First-principles data

## Ca<sub>2</sub>CuAuZn<sub>4</sub>Sn<sub>2</sub> (Amm2)
rev-vdW-DF2 results
volume: 21 Å³/atom

## NbW<sub>2</sub>Si<sub>6</sub> (C222)
MS-B86bl results
density of states within about 0.2 eV of the Fermi level: 0.238 states/eV per atom